Simulation summary

[DFT-r2SCAN] monoclinic As2 Ga1 N3 (Pm): density of electronic states g(E) within roughly 0.4 eV on either side of the Fermi level = 0.103 states/eV per atom
[DFT-PBE] monoclinic ordered Sn0.5Ge0.25Si0.25 (Cm), +1.6% axial strain along [100] at fixed cross-section: density of electronic states g(E) within roughly 0.4 eV on either side of the Fermi level = 0.077 states/eV per atom, E(ε) − E(0) = 1.959 meV/atom, stress along the uniaxial loading direction (positive for tension) = 1.502 GPa